First-principles data

| compound | space group | system | method | remark | result |
|---|---|---|---|---|---|
| Ba12Cl5F19 | P-62m | - | r2SCAN | signs depend on the cell's orientation | second-harmonic coefficient (d11) 0.13 pm/V |
| orthorhombic tin(II) oxide | Cmce, orthorhombic | n-type conduction | r2SCAN + spin-orbit coupling | - | Seebeck coefficient at 900 K (doping 1e+18 per cm³) -633 μV/K; Seebeck coefficient at 900 K (doping 1e+19 per cm³) -435 μV/K; Seebeck coefficient at 900 K (doping 1e+20 per cm³) -244 μV/K; Seebeck coefficient at 900 K (doping 1e+21 per cm³) -96 μV/K |
| orthorhombic thallic fluoride | Pnma, orthorhombic | n-type conduction | r2SCAN + spin-orbit coupling | - | highest power factor over relaxation time (300 K) 2.3 ×10¹⁰ W/(m K² s); highest power factor over relaxation time (600 K) 6.4 ×10¹⁰ W/(m K² s); highest power factor over relaxation time (900 K) 12 ×10¹⁰ W/(m K² s) |
| triclinic Se2S | P1, triclinic | - | r2SCAN + spin-orbit coupling | The undoped crystal's own electrons and holes change the coefficient by 10 μV/K or more up to 10¹⁸ per cm³ at 900 K, and the second set's often at heavier doping and lower temperature too. Those values hang on the gap, and on giving electrons and holes the same relaxation time. r2SCAN usually makes a gap too narrow. HSE06 gives these bands a gap of 1.95 eV | undoped conductivity over relaxation time (best conducting, 900 K) 0.0060 ×10¹⁸ per Ω m s; undoped conductivity over relaxation time (second, 900 K) 0.0030 ×10¹⁸ per Ω m s; undoped conductivity over relaxation time (third, 900 K) 0.00093 ×10¹⁸ per Ω m s |